{"compound": "amorphous InGaZnO4 (cooled at 3 K/ps)", "system": "O atom (bonded to 1 Ga and 3 Zn; 3.79 Å from the defect) at an O vacancy holding one H (charge -1; as H on metal; the missing O was bonded to 2 In and 1 Zn; nearest metals In at 1.8 Å, In at 1.8 Å, Zn at 2.0 Å, Ga at 3.0 Å and Ga at 3.4 Å)", "method": "DFT-r2SCAN", "remark": "such values missed their lab check; a learned potential made the glass; metals trap two of the electrons, and in HSE06 such forms are almost never as stable as charge +1", "¹⁷O quadrupole coupling constant (C_Q) [MHz]": -3.90, "electric-field-gradient (EFG) asymmetry η": 0.37}
{"compound": "O₃/α-cristobalite SiO₂(101), surface groups: 2.4 OSiMe3 nm⁻² + 2.4 OH nm⁻²", "system": "coverage 0.61 per nm², reacted: CH3O3 (with CH3 from the surface, on Si), 1 O-O bond opened and 1 O-O bond formed", "method": "rev-vdW-DF2//r2SCAN+rVV10", "remark": "not checked against measurements; one of several forms of this termination; other products may be lower", "E_ads for reactive adsorption from the gas phase (negative if exothermic) [eV]": -2.81}